{"compound": "Zr6RhNi", "space_group": "Pm-3", "method": "HSE06 hybrid DFT", "cell volume per atom [Å³ per atom]": 20}
{"compound": "BiSbS2Br2", "space_group": "P-1", "method": "LAK", "directionally averaged hole effective mass (harmonic mean) [mₑ]": 1.247}
{"compound": "Sn2S5", "space_group": "C2/m", "method": "DFT (PBEsol)", "bulk modulus B_0 [GPa]": 19}
{"compound": "NaTlS", "space_group": "P3m1", "method": "DD-r2SCANH", "calculated E_gap [eV]": 2.7}